3C-SiC [F-43m], C self-interstitial (C(i)), 3C polytype, charge +1, spin 1/2, about D2 symmetry by HSE06 => total spin-up minus spin-down population of the C atoms 0.84 electrons, total spin-up minus spin-down population of the Si atoms 0.16 electrons